DFT results

ZrTi6Sb6 in P6/mmm, hexagonal, magnesium-for-titanium substitution (Mg_Ti), 1 in every 12 substituted by DFT (r2SCAN) -> substitutional energy 1.29 eV
CuP2BiSe6 in R-3, sheet, 2 layers by HSEsol -> electron affinity (EA) 3.88 eV
Mn23C6 in Fm-3m, cubic, germanium-for-carbon substitution (Ge_C), 1 in every 6 substituted by DFT (PBEsol) (remark: doubtful) -> unit-cell edge length a 10.41 Å, average nearest-neighbor distance at the 8-coordinate dopant site 2.272 Å, volume change per atom 4.894 %
InGa2Sb3 in Cc, monoclinic, zinc-for-gallium substitution (Zn_Ga) (site 1 of 2), 1 in every 12 substituted by DFT (PBEsol) -> computed HOMO-LUMO energy gap ΔE_HL 0.000 eV
Mg3SnSe4 in I-42m, tetragonal, copper-for-tin substitution (Cu_Sn), 1 in every 5 substituted by AM05 (remark: doubtful: it includes the strain energy of another functional's geometry) -> substitutional energy 0.09 eV
RuCoNi2 in P-6m2, (11-20) surface, 6.4 Å film by HISS (remark: doubtful: the run may have ended in a false, metastable or unconverged electronic or spin state) -> density of states within about 0.2 eV of the Fermi energy 0.250 states/eV per atom, spin polarisation of the electronic states near the Fermi level 24.88 %, largest local magnetic moment (spin contribution) 2.268 μB
MgCd5S2Te4 in Cm, monoclinic, neutral magnesium interstitial (Mg_i), 24-atom simulation cell, with respect to the elemental phases by DFT (PBEsol) -> E_form 0.64 eV
CaSc4Pd5 (1 1 0) surface in P4/mmm, tetragonal, 4.7 Å thin film by hybrid DFT (HSE06) -> computed band gap 0.00 eV
Zr3GaO in Cmcm, neutral Zr vacancy (14-fold site), 30-atom cell by r²SCAN+D3(BJ)+SOC -> density of states within about 0.4 eV of the Fermi energy 0.520 states/eV per atom
YPdAu4 in R3m by DFT (r2SCAN) -> E_form -0.57 eV per atom
DyAgPb in P63mc by mBEEF (remark: doubtful: it includes the strain energy of another functional's geometry) -> E_form -0.59 eV per atom
In6PAs2Sb3 in P1, triclinic, tin-for-indium substitution (Sn_In) (site 5 of 6), 1 in every 12 substituted by SOGGA (remark: doubtful) -> substitutional energy 0.36 eV
MgPtNiAl in F-43m, cubic by DFT (PBEsol) (remark: without LO-TO splitting) -> highest Γ-point phonon frequency 338 cm^-1
FeIr5 (0 1 0) surface in Cm, monoclinic, 6.8 Å thin film by DFT (LDA) -> density of states within about 0.2 eV of the Fermi energy 1.428 states/eV per atom, spin polarisation of the electronic states near the Fermi level 5.32 %, largest local magnetic moment (spin contribution) 2.933 μB
CuSbSe (0 1 0) surface in Pnma, orthorhombic, 6.1 Å thin film by r²SCAN+D3(BJ) -> E_vac − E_VBM 4.92 eV
Mn2Cr3AlS8 in R-3m, neutral S interstitial, 28-atom cell by M08-SO -> computed maximum gap around the Fermi energy 3.538 eV, computed HOMO-LUMO energy gap ΔE_HL 3.538 eV, net spin magnetic moment per cell 2 μB, largest local magnetic moment (spin contribution) 4.566 μB
YPd2Si2 in I4/mmm, tetragonal by rSCAN -> density of states within about 0.4 eV of the Fermi energy 0.471 states/eV per atom
CsRbHOCl in Cm, monoclinic by DFT (PBEsol) -> computed direct gap E_g,dir 3.275 eV
chalcopyrite cadmium tin arsenide in I-42d, tetragonal, bismuth-for-cadmium substitution (Bi_Cd), 1 in every 8 substituted by DFT (PBEsol) -> substitutional energy 1.52 eV
copper indium sulfide (1 0 0) surface in Pnma, orthorhombic, 12.8 Å thin film by r²SCAN+D3(BJ) -> computed band gap 1.18 eV [expt.: bulk CuInS2 (chalcopyrite, I-42d): band gap = 1.5 eV]
Sc4Ru3Co in I4/mmm, (100) surface, 11.1 Å film by DFT (PBEsol) -> specific surface energy 2.06 J/m2
Mg2Pd3Sn in P-3m1, trigonal by DFT (r2SCAN) -> cell volume per atom 16.4 Å³ per atom
Co2NiAl in P4/mmm, tetragonal, gallium-for-aluminum substitution (Ga_Al), 1 in every 8 substituted by DFT (PBEsol) -> substitutional energy 0.47 eV
Zr5Ti4Ir4 (1 0 1) surface in I4/m, tetragonal, 7.9 Å thin film by hybrid DFT (HSE06) -> electron work function 3.67 eV